{"compound": "Rb2GeCl4Br2", "space_group": "I4/mmm, tetragonal", "system": "Se incorporated on the Cl sublattice, 1 in 16", "method": "vdW-DF2", "net magnetic moment of the simulation cell (spin only) [μB]": 1.001, "maximum local spin moment [μB]": 0.442}
{"compound": "rocksaline MgMoN2", "system": "vanadium incorporated on the Mg sublattice, 1 in 8", "method": "r2SCAN+D3(BJ)-ATM", "net magnetic moment of the simulation cell (spin only) [μB]": 3, "maximum local spin moment [μB]": 2.180}
{"compound": "FeF3", "space_group": "I4_1/amd, tetragonal", "system": "Ru incorporated on the Fe sublattice, 1 in 8", "method": "r2SCAN meta-GGA", "net magnetic moment of the simulation cell (spin only) [μB]": 4, "maximum local spin moment [μB]": 4.154}
{"compound": "NiTa2S6", "system": "neutral S vacancy (next to 1 Ni) in a sheet, 27-atom cell", "method": "AM05", "remark": "doubtful", "net magnetic moment of the simulation cell (spin only) [μB]": 0.673}
{"compound": "monazite-type EuPO4", "system": "neutral O vacancy (site 4 of 4), 24-atom cell", "method": "HSE12s", "net magnetic moment of the simulation cell (spin only) [μB]": 26, "maximum local spin moment [μB]": 6.575}
{"compound": "CrTi2ZrN4", "space_group": "P4/mmm", "system": "neutral Ti-on-Zr antisite, 32-atom cell", "method": "AM05", "remark": "doubtful", "net magnetic moment of the simulation cell (spin only) [μB]": 10.11}
{"compound": "MgVO3", "space_group": "Cmcm", "system": "Sb substituting for Mg, 12.5% Sb", "method": "r2SCAN meta-GGA", "net magnetic moment of the simulation cell (spin only) [μB]": 9, "maximum local spin moment [μB]": 1.335}
{"compound": "In4Al4P3As5", "space_group": "Cm, monoclinic", "system": "neutral In vacancy (site 4 of 4), 32-atom cell", "method": "DFT (PBEsol)", "remark": "doubtful: the moment doesn't fit the electron count, so bands are partly filled on this k-mesh", "net magnetic moment of the simulation cell (spin only) [μB]": 1.145, "maximum local spin moment [μB]": 0.229}
{"compound": "BaZrO3", "space_group": "I4/mcm, tetragonal", "system": "C incorporated on the O sublattice (6-fold site), 1 in 24", "method": "DFT-LDA", "net magnetic moment of the simulation cell (spin only) [μB]": 2, "maximum local spin moment [μB]": 1.448}
{"compound": "Zr3S2Se4", "space_group": "P3m1, trigonal", "system": "Br incorporated on the Se sublattice (site 4 of 4), 1 in 16", "method": "r2SCAN+rVV10", "remark": "doubtful", "net magnetic moment of the simulation cell (spin only) [μB]": 0.285, "maximum local spin moment [μB]": 0.044}
{"compound": "Sr4TiCoO8", "space_group": "Cmmm, orthorhombic", "system": "neutral O self-interstitial, 28-atom cell", "method": "SOGGA", "remark": "doubtful", "net magnetic moment of the simulation cell (spin only) [μB]": 2.001}
{"compound": "LiMnSb", "space_group": "P4/nmm, tetragonal", "system": "neutral Li antisite on the Mn site, 24-atom cell", "method": "DFT (PBEsol)", "remark": "doubtful: the moment doesn't fit the electron count, so bands are partly filled on this k-mesh", "net magnetic moment of the simulation cell (spin only) [μB]": 4.444, "maximum local spin moment [μB]": 3.839}
{"compound": "NaZnP", "space_group": "P6_3/mmc, hexagonal", "system": "Ga incorporated on the Zn sublattice, 1 in 8", "method": "DFT (PBEsol)", "remark": "doubtful: the moment doesn't fit the electron count, so bands are partly filled on this k-mesh", "net magnetic moment of the simulation cell (spin only) [μB]": 0.524, "maximum local spin moment [μB]": 0.044}
{"compound": "BeZn4S3Te2", "space_group": "R3m, rhombohedral", "system": "Ag incorporated on the Zn sublattice (site 3 of 4), 6.25% Ag", "method": "DFT (PBEsol)", "remark": "doubtful: the moment doesn't fit the electron count, so bands are partly filled on this k-mesh", "net magnetic moment of the simulation cell (spin only) [μB]": 0.556, "maximum local spin moment [μB]": 0.076}
{"compound": "CoGeTe", "space_group": "Pbca, orthorhombic", "system": "neutral Te antisite on the Co site, 24-atom cell", "method": "WC", "remark": "doubtful", "net magnetic moment of the simulation cell (spin only) [μB]": 0.001, "maximum local spin moment [μB]": 0.000}
{"compound": "Al5As2Sb3", "space_group": "Cm", "system": "Sn substituting for Sb (site 2 of 2), 1 in 9", "method": "WC", "remark": "doubtful", "net magnetic moment of the simulation cell (spin only) [μB]": 0.011, "maximum local spin moment [μB]": 0.002}
{"compound": "SrSnO3", "space_group": "Cmcm, orthorhombic", "system": "Bi incorporated on the Sn sublattice, 1 in 6", "method": "r2SCAN+rVV10", "remark": "doubtful: the moment doesn't fit the electron count, so bands are partly filled on this k-mesh", "net magnetic moment of the simulation cell (spin only) [μB]": 0.778, "maximum local spin moment [μB]": 0.102}
{"compound": "monoclinic WO3", "space_group": "P2_1/c, monoclinic", "system": "Lu incorporated on the W sublattice (site 2 of 2), 1 in 8", "method": "vdW-DF2", "remark": "doubtful: a missing or small moment may come from starting with too little spin, or none", "net magnetic moment of the simulation cell (spin only) [μB]": 0.949, "maximum local spin moment [μB]": 0.347}
{"compound": "K2MnGeF6", "space_group": "R-3, rhombohedral", "system": "In incorporated on the Ge sublattice, 1 in 4", "method": "optPBE-vdW", "net magnetic moment of the simulation cell (spin only) [μB]": 19, "maximum local spin moment [μB]": 4.512}
{"compound": "In5GaP2As4", "space_group": "P3m1, trigonal", "system": "Si incorporated on the Ga sublattice, 1 in 4", "method": "r2SCAN meta-GGA", "remark": "doubtful: the moment doesn't fit the electron count, so bands are partly filled on this k-mesh", "net magnetic moment of the simulation cell (spin only) [μB]": 0.556, "maximum local spin moment [μB]": 0.095}
{"compound": "ThOHCl", "space_group": "R-3m, rhombohedral", "system": "neutral Cl vacancy, 32-atom cell", "method": "rVV10", "net magnetic moment of the simulation cell (spin only) [μB]": 1, "maximum local spin moment [μB]": 0.055}
{"compound": "W3VS5Se3", "space_group": "P3m1", "system": "neutral S-on-Se antisite (site 3 of 3), 36-atom cell", "method": "HSE06+D3(BJ)", "net magnetic moment of the simulation cell (spin only) [μB]": 3.001, "maximum local spin moment [μB]": 1.122}
{"compound": "Na2Li2IrO4", "space_group": "C2/m, monoclinic", "system": "neutral O vacancy (3-fold site), 27-atom cell", "method": "r2SCAN meta-GGA", "net magnetic moment of the simulation cell (spin only) [μB]": 3, "maximum local spin moment [μB]": 0.562}
{"compound": "chalcopyrite CuInTe2", "system": "Sc incorporated on the Cu sublattice, 1 in 8", "method": "DFT (PBEsol)", "remark": "doubtful", "net magnetic moment of the simulation cell (spin only) [μB]": 0.500, "maximum local spin moment [μB]": 0.170}